InSnI$_{2}$Cl in Cm, #8 by HSEsol => ΔH$_{f}$ -0.6 eV/atom